Simulation summary

| compound | system | method | calculated band gap [eV] |
|---|---|---|---|
| Sn3Ge5S4Se4 | 2D slab, +2% biaxial strain in its plane | HSE06 hybrid DFT | 1.3 |